- MgCd2S2Te in P3m1, no. 156, neutral Cd vacancy defect (next to 4 S), 24-atom cell: GGA-PBEsol calculated widest band gap in the vicinity of the Fermi level 1.123 eV, calculated E_LUMO − E_HOMO 0.000 eV
- LiTaRuSi in F-43m, no. 216, neutral Si-on-Ru antisite, 32-atom cell: r²SCAN (remark: doubtful) total magnetization of the cell 1.926 Bohr magnetons
- Nb6IrNi in Pm-3, no. 200, Au at the Ir position, 1 in 4: r²SCAN substitutional energy 1.58 eV
- Cu2SiO3 in Cmc2_1, no. 36: GAM (remark: doubtful) orientationally averaged effective hole mass (harmonic average) 3.021 m_e
- (001) V3Mo surface in Cmcm, no. 63, 8.6 Å film: r²SCAN workfunction 4.78 eV
- (100) MgSeO4 surface in I-4, no. 82, 13.5 Å film: N12-SX calculated VBM–CBM gap 5.45 eV
- Rh4Sn5 in Fmmm, no. 69, neutral Rh vacancy defect (site 3 of 3), 36-atom cell, Rh-rich: BEEF-vdW (remark: doubtful: it includes the strain energy of another functional's geometry) formation energy E_f 0.98 eV
- Fr3FeF6 in Fm-3m, (110) surface, 13.5 Å film: GGA-PBEsol electron affinity (EA) 3.44 eV
- Co8Ni in I4/mmm: DFT-LDA density of states within about 0.4 eV of the Fermi energy 1.268 states/eV per atom, degree of spin polarisation around EF -47.27 %, largest single-site spin moment (m_max) 1.589 Bohr magnetons
- Y3CBi in P4/mbm, (100) surface, 6.9 Å film: v2-sregTM density of states within about 0.2 eV of the Fermi energy 0.806 states/eV per atom
- In6Ga2PtO8 in Fm-3m, no. 225: r²SCAN longitudinal acoustic velocity (polycrystalline average) 5.432 km/s, transverse elastic wave velocity in the polycrystal 2.802 km/s, Debye characteristic temperature from elastic data 380.1 K
- Ni3Zn4 in P6_3/m, no. 176, In at the Zn position (next to 9 Ni and 3 Zn), 1 in 16: GGA-PBEsol substitutional energy 0.33 eV